Computed values

Ge, carbon interstitial defect, at the experimental lattice constant, q = 0, point group Cs by PBEsol (remark: the ground state's spin is unsure) -> d$_{min}$(C–Ge) at the defect (64-atom host supercell, 1 k-point) 1.849 Å
AlN, complex of carbon substituting for nitrogen and germanium substituting for aluminum, Cs-symmetric defect, net charge +1 by PBEsol at r2SCAN's lattice -> d(C–Ge) at the defect 1.881 Å